Simulation summary

## gas-phase reaction SiH(CH3)3 → SiH(CH3)2 + CH3
RPBE//PBE0-D3(BJ) results
remark: not checked against measurements
reaction enthalpy Δ_rH at T = 298 K: 336.9 kJ mol⁻¹

## gallium phosphide (GaP) (F-43m), Sb substituting for P at the (111) coherent twin boundary, a rotation twin, charge 0
r2SCAN (VASP) results
QTAIM charge of Sb in the site adjacent to the fault plane: -0.4 e
distance from Sb on the site closest to the fault plane to its nearest Ga neighbor: 2.557 Å
distance of the Sb atom from its nominal position when occupying the site nearest the fault plane: 0.00 Å
Q_Bader(Sb), far from the fault: -0.4 e
shortest nearest-neighbour distance d(Sb–Ga) at a site remote from the fault: 2.556 Å
Sb off-site displacement (far from the fault plane): 0.00 Å

## SiF(CH3)2 adsorbed on W(110)
r2SCAN+rVV10//rev-vdW-DF2 results
remark: the same calculation in rev-vdW-DF2 missed its lab check
formation energy relative to CH4(g), SiH4(g), HF(g) and H2(g): -2.37 eV

## gas-phase reaction Ta(nBu)Cl4 → TaHCl4 + C4H8, C4H8: 1-butene
transition-state theory on ωB97M(2)//PBE0-D3(BJ) results
remark: not checked against measurements; the saddle lies below the separated products
log10[k∞(200 °C)/s⁻¹]: 3.1
log10[k∞(300 °C)/s⁻¹]: 4.9
log10[k∞(400 °C)/s⁻¹]: 6.1